First-principles data

| Crystal | Symmetry | Functional | Remark | E_f [eV per atom] | lab value |
|---|---|---|---|---|---|
| SnSi7C8 | F-43m | PBE | - | -0.03 | - |
| I4Tl2Zn | P21 | PET-OMAD-S (machine-learned potential) | - | -0.72 | - |
| HfMoN2 | P-6m2 | PBEsol | - | -0.99 | - |
| CuF8In2Li | C2/m | PBE | doubtful: it includes the strain energy of another functional's geometry | -2.25 | - |
| rutile vanadium dioxide | - | r2SCAN | doubtful: it includes the strain energy of another functional's geometry | -2.64 | formation enthalpy -713 kJ/mol (tetragonal) |
| O3S3W2 | Fmmm | r2SCAN | - | -1.09 | - |
| HfZrO4 | Pban | r2SCAN | doubtful: it includes the strain energy of another functional's geometry | -3.82 | - |
| PbS4Sn3 | Pm-3m | SevenNet-l3i5 (machine-learned potential) | - | -0.44 | - |
| MgO2Zn | C2/m | r2SCAN+D3(BJ) | - | -2.30 | - |
| Au5Li2 | C2/m | PET-OMAD-S (machine-learned potential) | - | -0.26 | - |
| C4Ge3Sn | Pm | rev-vdW-DF2 | doubtful: it includes the strain energy of another functional's geometry | 0.61 | - |
| AsBa2CSc | P-6m2 | PBE | - | -0.07 | - |
| Ag12Sn3Sb | Pmm2 | r2SCAN | - | 0.02 | - |
| KLiNb2O6 | R3 | SevenNet-0 (machine-learned potential) | - | -2.45 | - |
| Cd3LaNaP4Zn | Pm | LDA | doubtful: it includes the strain energy of another functional's geometry | -0.48 | - |
| MoSe4W | Pmmn | PET-OMAD-S+D3(BJ) (machine-learned potential) | - | -0.64 | - |